Calculated properties

* the reaction Al(CH3CH(CH2)CH3)3Cl* → Al(CH3CH(CH2)CH3)3* + Cl* on Al/Ir-terminated IrAl(110): rev-vdW-DF2 (remark: this method missed its lab check; a bond is so stretched that an adsorbate may be little more than its pieces; the barrier may be far too high, as the path may not begin at the reactant's lowest pose; only an estimate, as no saddle converged) reaction barrier measured from the adsorbed reactant 0.70 eV
* the reaction SiHI* → SiH* + I* on Ni/Si-terminated NiSi(010) (axes b < a < c): RPBE//rev-vdW-DF2 reaction barrier measured from the adsorbed reactant 0.21 eV
* NH3* → NH2* + H* on Mo(110) precovered with 2.7 CH2CHCH2/nm², periodic surface cell of 1.12 square nanometres: optB88-vdW//rev-vdW-DF2 (remark: the same calculation in rev-vdW-DF2 missed its lab check on clean surfaces' barriers; the barrier may be too high, as the path starts above the reactants' lowest state) reaction barrier measured from the adsorbed reactant 0.87 eV, reverse activation barrier from the separately adsorbed products 1.82 eV, ΔEa,app (covered − clean), with gas-phase reference states 0.30 eV
* decomposition of surface-bound BH2OC(CH3)(CHC(CH3)(O)) to adsorbed acetylacetonate and adsorbed BH2 on rhodium (111), acac: acetylacetonate: RPBE//rev-vdW-DF2 (remark: the reactant is unbound in this method, so this means little) reaction barrier measured from the adsorbed reactant 0.57 eV
* reaction Ru(cyclo[C(C(CH3)2)CHCHC(CH3)CHCH])* → Ru* + cyclo[C(C(CH3)2)CHCHC(CH3)CHCH]* on Ru(10-11): rev-vdW-DF2 (remark: this method missed its lab check) reaction barrier measured from the adsorbed reactant 1.25 eV
* reaction Ti(CH3)(Cp)* → Ti(CH3)* + (Cp)* on Si-terminated C49-TiSi2(021) (axes a < c < b): RPBE//rev-vdW-DF2 (remark: a much lower path may exist; DFT didn't follow the whole path) reaction barrier measured from the adsorbed reactant 1.54 eV
* CH3CHC(O)CHCHCHCH* → CH2CHC(O)CHCHCHCH* + H* on Ni(111): RPBE//rev-vdW-DF2 (remark: close to its periodic image, so may depend on the cell's size) reaction barrier measured from the adsorbed reactant 0.76 eV
* N2* ⟶ 2 N* on RuAl(100) with Al termination: optB88-vdW//rev-vdW-DF2 (remark: the same calculation in rev-vdW-DF2 missed its lab check) reaction barrier measured from the adsorbed reactant 0.93 eV, ETS relative to the gas-phase reactant 0.21 eV
* RuH2(PF3)2_ads → RuH(PF3)2_ads + H_ads step on the Ru/Si-terminated surface of CsCl-type RuSi(110): rev-vdW-DF2 (remark: this method missed its lab check) reaction barrier measured from the adsorbed reactant 0.37 eV
* the reaction Al(CH2CHCH2)(N(CH3)2)2* → Al(CH2CHCH2)(N(CH3)2)* + N(CH3)2* on Al/Rh-terminated RhAl(110): rev-vdW-DF2 (remark: this method missed its lab check) reaction barrier measured from the adsorbed reactant 0.90 eV, ETS relative to the gas-phase reactant -2.31 eV
* reaction SiOC(CH3)(CHC(CH3)(O))* → acac* + Si* on Co/Si-terminated CoSi(100), acac: acetylacetonate: RPBE//rev-vdW-DF2 reaction barrier measured from the adsorbed reactant 0.73 eV
* H-loss step CH3CCHCCH2* → CH2CCHCCH2* + H* on the ScSi(010) slab (Sc/Si-terminated, bulk cell edges c < a < b): RPBE//rev-vdW-DF2 reaction barrier measured from the adsorbed reactant 1.08 eV